Computed values

Crystal  Space group  System  measured  Theory  Remark  Result
hexagonal LaLi3Al2  P6/mmm  +1% axial strain in the [11-20] direction  -  revTPSS  doubtful: the cells may differ in a second way, such as a distortion that only some of them made, so their differences needn't come from the stated change  electronic density of states near the Fermi level (within about 0.2 eV) 0.693 states/eV per atom
tetragonal CoGaGe  P4/nmm  -1.2% (001) biaxial strain  -  DFT (PBEsol)  -  electronic density of states near the Fermi level (within about 0.2 eV) 0.435 states/eV per atom; DOS spin polarization near EF 25.71 %; largest single-site spin moment (m_max) 0.450 μ_B; magnetocrystalline anisotropy energy E_MCA (positive favors an easy axis) 0.016 meV per atom; magnetocrystalline anisotropy energy density (positive for an easy axis) 0.184 MJ/m³; orbital magnetic moment μL of the most magnetic species 0.025 μ_B
hexagonal ordered Ta0.5Nb0.5Ir3  P-6m2  -  -  optB88-vdW  doubtful: it includes the strain energy of another functional's geometry  formation energy -0.67 eV per atom
trigonal ordered Hg0.75Zn0.25S0.5Te0.5  P3m1  +2.4% (0001) biaxial strain  -  DFT-LDA  -  ΔE vs. the undeformed cell 8.159 meV per atom; average in-plane stress (tensile positive) 2.109 GPa
cubic Ti4Co3IrP4  P-43m  -  -  DFT (PBEsol)  -  median optical transition energy 3.440 eV
rhombohedral Mg3Ga2O6  R3m  -  -  r2SCAN meta-GGA  -  bulk modulus B 160 GPa
tetragonal BiOBr  -  -3% (001) biaxial strain  unstrained BiOBr (P4/nmm): smallest direct gap 3.0 eV (293 K, optical absorption)  GW (G0W0@PBE)  -  computed minimum direct band gap 4.261 eV; median optical transition energy 7.253 eV
orthorhombic ordered In0.6Ga0.4P0.2Sb0.8  Imm2  -  -  DFT (PBEsol)  -  formation energy -0.08 eV per atom
orthorhombic NbNiSi  Imma  -  -  PBEsol+DMFT  -  largest long-lived d-shell local moment in the paramagnetic state 0.091 μ_B; largest unscreened (instantaneous) d-shell local moment 1.721 μ_B; quasiparticle mass renormalization 1.227
Sn2GeSi  R-3m  -  -  SCAN+rVV10  -  computed band gap 0.00 eV
CaCu6As2  P4/mmm  -  -  r2SCAN meta-GGA  -  a-axis length 4.022 angstrom; unit-cell edge length c 8.492 angstrom; ρ_calc 6.904 g cm⁻³; mean nearest-neighbour (NN) spacing 2.509 angstrom; minimum distance from As to its nearest neighbors 2.400 angstrom; longest center-to-vertex distance in the As coordination polyhedron 2.400 angstrom
KSrSb  P4/nmm  -  -  DFT (PBEsol)  -  k (193 nm) 1.125